Computed values

[GGA-PBEsol] RuOS (Pmn21), +1.6% biaxial strain in the (001) plane: a = 3.372 Å, b-axis lattice constant = 5.277 Å, c = 4.097 Å, mass density = 6.795 g cm⁻³, mean NN distance = 1.884 Å, shortest Ru–X distance (X in the first shell) = 2.183 Å
[GGA-PBE] ZnZr2NiIn (Cmmm), on the lattice of LiZr2NiIn: near-Fermi-level density of states (DOS, window half-width ≈ 0.2 eV) = 0.596 states/eV per atom
[PET-OMat-S+D3(BJ) (machine-learned potential)] MgCd2Zn3O6 (Cm, no. 8), at 5 GPa: average volume per atom = 12.9 Å³/atom
[revPBE] CdAgCu2 (P4/mmm, no. 123) (remark: doubtful): average Fermi velocity = 11.30 10⁵ m/s
[GGA-PBEsol] orthorhombic PtSi (Pnma): near-Fermi-level density of states (DOS, window half-width ≈ 0.2 eV) = 0.223 states/eV per atom
[PBE+D3(BJ)] TiMo2ReS8 (Pmm2, no. 25), -1% biaxial strain in the (010) plane: average volume per atom = 16.8 Å³/atom
[MACE-MPA-0 (machine-learned potential)] GaAlPSb (P3m1, no. 156), +3.38% shear strain between [1-100] and [0001]: E_strain = 2.682 meV per atom, τ = 0.992 GPa
[HSE] Ba2SrTi3O9 (P4mm, no. 99), -2.4% biaxial strain in the (001) plane: calculated direct gap E_g,dir = 4.062 eV
[MACE-MPA-0 (machine-learned potential)] LuYAl2O6 (P4/mmm): B_0 = 197 GPa
[GGA-PBE] HfSi2O6 (C222, no. 21): electron effective mass = 0.58 m₀
[GGA-PBEsol] Zr2GeSiO8 (I-4, no. 82): electron effective mass = 1.59 m₀
[LDA] TiPtSiP (P4/nmm, no. 129), on the lattice of ZrPtSiP: near-Fermi-level density of states (DOS, window half-width ≈ 0.2 eV) = 0.521 states/eV per atom